Calculated properties

* YAuO2 (space group P6_3/mmc): LDA+U V/N 15.7 Å3/atom